## tetragonal MgHgTe2 in P-4m2
r2SCAN meta-GGA results
V/N: 34.6 Å³/atom